At the r²SCAN level, Ni4FeS4 (I-42m) shows a V/N of 14.9 Å^3/atom. At the r²SCANh level, AgZn2BO4 (I-42m) shows a V/N of 10.3 Å^3/atom. According to r²SCAN, cubic perovskite SrFeO3 (Pm-3m) has a V/N of 11.2 Å^3/atom. According to r²SCAN, Ti3Ge (Cmcm) has a V/N of 16.0 Å^3/atom.